First-principles data

HfMoGe in Pnma (+1% (010) biaxial strain) was studied in PBEsol (remark: without LO-TO splitting), where its maximum zone-center phonon frequency (no LO-TO splitting) equals 306 1/cm.
In3Ga4SbAs6 in Cm was studied in PBEsol (remark: without LO-TO splitting), where its maximum zone-center phonon frequency (no LO-TO splitting) equals 251 1/cm.
Within r²SCAN, KNaNb2O6 in Pm (remark: without LO-TO splitting) is found to have a maximum zone-center phonon frequency (no LO-TO splitting) of 862 1/cm.
YB2 in I4/mmm was studied in HSE03 (remark: without LO-TO splitting), where its maximum zone-center phonon frequency (no LO-TO splitting) equals 1127 1/cm.
Pt4Pd3In in I4/mmm (cell parameters taken from Pt4Pd3Al) was studied in PBEsol (remark: without LO-TO splitting), where its maximum zone-center phonon frequency (no LO-TO splitting) equals 235 1/cm.
AgAlSe2 (silver aluminium diselenide) in P-4m2 (+1.5% (001) biaxial strain) was studied in r²SCAN (remark: without LO-TO splitting), where its maximum zone-center phonon frequency (no LO-TO splitting) equals 384 1/cm.
Within r²SCAN, Sc2HfN in Immm (+2.4% biaxial strain in the (001) plane, other dimensions held) (remark: without LO-TO splitting) is found to have a maximum zone-center phonon frequency (no LO-TO splitting) of 482 1/cm.
V2MoRu in Fm-3m was studied in optB86b-vdW (remark: without LO-TO splitting), where its maximum zone-center phonon frequency (no LO-TO splitting) equals 249 1/cm.